DFT results

Within r2SCAN, a (100) surface slab of Y<sub>5</sub>P<sub>4</sub>S (about 9 Å thick ({310} on the underlying cubic axes), with La for the outermost Y) is found to have a density of states within about 0.2 eV of the Fermi level of 0.221 states/eV per atom.

Within PET-OMAD-S (machine-learned potential), the (11-20) surface of SnHgS2 (R-3m) (3.6 Å film) is found to have a surface energy of 0.22 J/m².

Within PBEsol, the (11-20) facet of NbNi<sub>2</sub>Al (P6<sub>3</sub>/mmc) (10.0 Å film) is found to have a density of states within about 0.2 eV of the Fermi level of 0.781 states/eV per atom.

Nb<sub>2</sub>WMo<sub>4</sub> (Fmm2) was studied in PET-OMAD-S (machine-learned potential), where its bulk modulus equals 230 GPa.

Within SCAN+rVV10, Bi substituting for Ge in Ag2CdGeS4 (Pmn21) (1 in 4) is found to have a net spin moment of the cell of 0.996 μB and a largest spin moment on one atom of 0.131 μB.

The Cd<sub>In</sub> defect in SrInB<sub>2</sub>O<sub>6</sub> (R-3) (1 in 4) was studied in PBEsol, where its density of states within about 0.4 eV of the Fermi level equals 0.465 states/eV per atom.

A 2D sheet of SbSe<sub>2</sub> (R-3m) (1 layer) was studied in r2SCAN+rVV10, where its density of states within about 0.2 eV of the Fermi level equals 0.645 states/eV per atom.

Within optPBE-vdW, VCr2AlB4 (Pmmm) is found to have a density of states within about 0.4 eV of the Fermi level of 0.400 states/eV per atom.

The (010) facet of KZrSe<sub>2</sub>F (P2<sub>1</sub>/m) (3.8 Å film) was studied in SevenNet-l3i5+D3(BJ) (machine-learned potential), where its surface energy equals 0.52 J/m².

The (100) facet of Mn<sub>4</sub>RhCo<sub>3</sub> (I4/mmm) (4.0 Å film) was studied in HSE06, where its density of states within about 0.2 eV of the Fermi level equals 0.296 states/eV per atom, its spin polarisation near the Fermi level equals 17.51 % and its largest spin moment on one atom equals 4.344 μB.

Within PBEsol, Mo6NiGa (Pm-3) is found to have a density of states within about 0.4 eV of the Fermi level of 0.774 states/eV per atom.

Within r2SCAN, the Au<sub>Cu</sub> defect in LuCuAs<sub>2</sub> (P4/nmm) (1 in 8) is found to have a density of states within about 0.4 eV of the Fermi level of 0.230 states/eV per atom.

The I<sub>Te</sub> defect (site 2 of 3) in Sb<sub>4</sub>Te<sub>3</sub> (C2/m) (1 in 18) was studied in HSE06+D3(BJ), where its computed gap between filled and empty levels equals 0.000 eV.

Within LDA, Y<sub>2</sub>Cu<sub>2</sub>GeSn (P3m1) (remark: doubtful: it includes the strain energy of another functional's geometry) is found to have an energy of formation of -0.66 eV per atom.

Li<sub>2</sub>AgI<sub>3</sub> (Cmc2<sub>1</sub>) was studied in WC, where its computed band gap equals 2.99 eV.

Within PBEsol, the (11-20) facet of CaPdCuGa (R3m) (8.6 Å film) (remark: doubtful) is found to have a density of states within about 0.2 eV of the Fermi level of 0.480 states/eV per atom.

The (100) facet of TaNb<sub>2</sub>Ge<sub>2</sub> (P4/mbm) (10.2 Å film) was studied in HSEsol (remark: doubtful: it includes the strain energy of another functional's geometry), where its surface energy equals 2.50 J/m².

Within LDA, the (11-20) surface of Ti3VC2Sb2 (P3m1) (6.4 Å film) (remark: doubtful: it includes the strain energy of another functional's geometry) is found to have a surface energy of 2.10 J/m².

Sc<sub>3</sub>CoCu<sub>2</sub> (P4/mmm) was studied in LDA (remark: doubtful: it includes the strain energy of another functional's geometry), where its energy of formation equals -0.30 eV per atom.

Within HSE06, Hf3Si2 (P4/mbm) is found to have a density of states within about 0.2 eV of the Fermi level of 0.481 states/eV per atom.

A 2D sheet of GeBi<sub>2</sub>Se<sub>4</sub> (R-3m) (1 layer) was studied in rVV10, where its cleavage energy equals 0.41 J/m².

Within PBEsol, the (010) facet of LaTl<sub>5</sub>Te<sub>4</sub> (C2/m) (9.2 Å film) is found to have a surface energy of 0.33 J/m².

Within r2SCAN+D4, the V<sub>Ga</sub>[0] defect (site 1 of 2) in Zn<sub>3</sub>Ga<sub>2</sub>Se<sub>6</sub> (R3) (44-atom cell) (remark: doubtful: the moment doesn't fit the electron count, so bands are partly filled on this k-mesh) is found to have a computed widest gap near the Fermi level of 1.627 eV and a computed gap between filled and empty levels of 0.000 eV.

Within LDA, Ti<sub>6</sub>Ge<sub>2</sub>Pt (P-62m) is found to have a density of states within about 0.4 eV of the Fermi level of 1.059 states/eV per atom.